GGA-PBEsol predicts that an O substitutional on F in LiF (lithium fluoride) (1 in every 27 substituted) (remark: doubtful: it includes the strain energy of another functional's geometry) has a substitution energy of 4.62 eV.

GGA-PBEsol predicts that K3Na (space group Fm-3m) has a density of states within about 0.4 eV of the Fermi level of 0.665 states/eV per atom, a shear modulus (Hill average) of 1.50 GPa, a Young's modulus (Hill average) of 4.04 GPa, an energy of mixing from K and Na in the Im-3m structure of 14.97 meV/atom and a Poisson's ratio (Hill average) of 0.345.

r2SCAN meta-GGA gives the (010) W<sub>2</sub>Mo surface (space group Cmmm, orthorhombic) (thickness t = 9.5 Å) a computed band gap of 0.00 eV.

PET-OMAD-S+D3(BJ) (machine-learned potential) gives a sheet of InGaS2 (space group P-3m1) (3 layers) a cleavage energy of 0.46 J/m².

SevenNet-l3i5 (machine-learned potential) gives the (010) surface of Ga3As2Sb (space group Imm2) (18.8 Å film) a surface energy of 0.56 J/m².

GGA-PBEsol predicts that a Sb substitutional on Sn in SnGe<sub>4</sub>Si (space group P3m1, trigonal) (1 in every 4 substituted) has a density of states within about 0.4 eV of the Fermi level of 0.157 states/eV per atom.

GGA-PBE predicts that a film, in (100) orientation, of CoAl (cobalt aluminide) (around 8 Å in thickness, indices relative to the ordered structure's axes, outermost Al exchanged for Si) has a net magnetic moment of 0.34 μB per atom.

GGA-PBEsol predicts that the (010) surface of GeSiO4 (space group Pc) (15.3 Å film) has a mean distance to the nearest neighbour of 1.645 Å, a distance between the film's outermost nuclei of 13.29 Å and a shortest distance between two atoms of 1.537 Å.

GGA-PBE gives TaNbN2 (space group P-6m2) a volume of 10.9 Å³ per atom.

DFT-LDA gives the (001) surface of reidite (zirconium orthosilicate) (thickness t = 8.0 Å) (remark: doubtful: it includes the strain energy of another functional's geometry) a surface energy of 1.39 J/m².

PBE+D3 gives a Sb substitutional on Te in BaCd<sub>2</sub>CTe (space group P3m1, trigonal) (1 in every 6 substituted) (remark: doubtful: it includes the strain energy of another functional's geometry) a substitution energy of 1.18 eV.

r2SCAN meta-GGA predicts that the (110) L21 NbRu<sub>2</sub>Al surface (thickness t = 6.4 Å) has a density of states within about 0.2 eV of the Fermi level of 0.683 states/eV per atom.

GGA-PBEsol predicts that the (100) Mn<sub>2</sub>Cu<sub>3</sub> surface (space group C2/m, monoclinic) (thickness t = 3.7 Å) has a mean distance to the nearest neighbour of 2.476 Å, a distance between the film's outermost nuclei of 2.175 Å and a shortest distance between two atoms of 2.455 Å.

GGA-PBEsol gives the (010) InAlO<sub>3</sub> surface (space group Cc, monoclinic) (thickness t = 12.1 Å) a mean distance to the nearest neighbour of 1.813 Å, a distance between the film's outermost nuclei of 11.21 Å and a shortest distance between two atoms of 1.705 Å.

r2SCAN meta-GGA gives a neutral N vacancy defect (next to 4 Nb and 2 Ta) in TaNb<sub>3</sub>N<sub>4</sub> (space group Cm, monoclinic) (supercell of 24 atoms) a mean outward shift of the defect site's first shell of neighbours of 0.017 Å and a largest shift of a host atom of 0.022 Å.

GGA-PBEsol predicts that a Ga substitutional on Ge in CaNiGeH (space group P4/nmm, tetragonal) (25% Ga-doped) has a lattice constant a of 3.918 Å, a lattice constant c of 7.676 Å, a mean distance from the doped site to its 4 nearest neighbours of 2.352 Å and a change in volume per atom of 0.018 %.

GGA-PBEsol gives the (11-20) CoFe surface (space group R-3m, rhombohedral) (thickness t = 6.2 Å) a work function of 4.37 eV.

GGA-PBE gives the (10-10) surface of hcp Ni (space group P63/mmc) (6.5 Å film) a mean distance to the nearest neighbour of 2.422 Å, a distance between the film's outermost nuclei of 4.754 Å and a shortest distance between two atoms of 2.408 Å.

SCAN predicts that As substituting for S in wurtzite MgS (space group P63mc) (4.17% As) has a net spin moment of the cell of 1 μB and a largest spin moment on one atom of 0.326 μB.

r2SCAN meta-GGA predicts that the (100) surface of PtNiSi2 (space group Pmn21) (14.0 Å film) has a density of states within about 0.2 eV of the Fermi level of 0.329 states/eV per atom.

GGA-PBEsol predicts that the (010) orthorhombic calcium chloride surface (space group Pnnm, orthorhombic) (thickness t = 9.6 Å) has a surface energy of 0.28 J/m².

r2SCAN meta-GGA predicts that Zn<sub>5</sub>S<sub>4</sub>Se (space group Imm2, orthorhombic) has a mean electron effective mass of 0.18 electron masses.

DFT-LDA predicts that an ultrathin sheet of GaSe (gallium(II) selenide) has a computed band gap of 1.97 eV.

optB88-vdW predicts that Ti<sub>4</sub>C<sub>3</sub> (space group R-3m, rhombohedral) has a density of states within about 0.4 eV of the Fermi level of 0.616 states/eV per atom.